First-principles data

Q: What does RPBE give for the (211) surface of TmNiB4 [Pbam] (remark: on (211), with the saddle 0.33 eV below the gas)?
A: The RPBE energy barrier for dissociative chemisorption of H2S(g) is 0.00 eV.

Task: estimate the RPBE result for the (111) surface of L12 Cu3Au [Pm-3m] (remark: on (111), next to Cu).
Answer: RPBE energy barrier for dissociative chemisorption of H2S(g) 0.54 eV and transition-state energy ETS for dissociative adsorption of H2S with the RPBE functional 0.54 eV